DFT results

Interstitial Ru in monoclinic HfO2 (P21/c) (charge +3, spin 1/2, about Ci symmetry, nucleus: Ru with 6 O at 1.98 to 2.18 Å and 2 Hf at 2.58 Å, part of the defect and with the most spin) was studied in DD-PBE0 on HSE06 geometries (remark: transition-metal guests' couplings missed their lab check; the orbital term is left out, and may be large), where its one third of the trace of the ¹⁰¹Ru hyperfine tensor equals 83.3 MHz and its ¹⁰¹Ru uniaxial hyperfine parameter (A∥ − A_iso)/2 equals 35.3 MHz.